decomposition of chemisorbed or physisorbed Ti(NH3)Br to surface-bound Ti(NH3) and Br on N/Ti-terminated TiN(100) by optB88-vdW//rev-vdW-DF2 (remark: this method puts whole depositions too far uphill) → energy of reaction with all species adsorbed separately 1.10 eV
gas-phase reaction BH2(NMe2) → BH(NMe2) + H by a collision-limit estimate on PBE0-D3(BJ) (remark: not checked against measurements) → log10 of an upper bound on the high-pressure rate constant in s⁻¹ at 200 °C -29.9, log10 of an upper bound on the high-pressure rate constant in s⁻¹ at 300 °C -21.7, log10 of an upper bound on the high-pressure rate constant in s⁻¹ at 400 °C -15.9